Task: estimate the HSE06+D3 result for AlAgSi$_2$As$_4$ [I-4, No. 82].
Answer: theoretical energy gap 1.61 eV

Task: estimate the r2SCAN result for ScRb$_3$TeO$_6$ [R-3c, No. 167].
Answer: theoretical energy gap 3.06 eV